Calculated properties

When a C atom (bonded to H, 2 C and Mg; one of 6 alike) of intact adsorbed MgCp2 on amorphous SiO2 surface with OH at an areal density of 4.1 nm⁻² (coverage 0.69 per nm²) is calculated with PBEsol ΔSCF on r2SCAN+rVV10 geometries (remark: not checked against measurements; one small patch, and a learned potential made the glass; the surface is metastable, as it has a lower form; partly dissociated, with a bond stretched by over 18%), the C 1s CLS (zero at C attached to H, 2 C and Mg in gas-phase Mg(Cp)2) is -0.84 eV.
When a C atom (in C6H18HfN3; bonded to 3 H and N; one of 6 alike) of the adsorbed product of the step O-H* + Hf(NMe2)4 → O-Hf(NMe2)3* + HNMe2 on amorphous HfO2 surface with OH at an areal density of 6.7 nm⁻² (coverage 0.84 per nm²) is calculated with PBEsol ΔSCF on r2SCAN+rVV10 geometries (remark: not checked against measurements; one small patch, and a learned potential made the glass; the product may have lower forms), the C 1s binding-energy shift relative to gas-phase Hf(NMe2)4 (C bonded to 3 H and N), averaged over 8 atoms of this kind is -0.73 eV.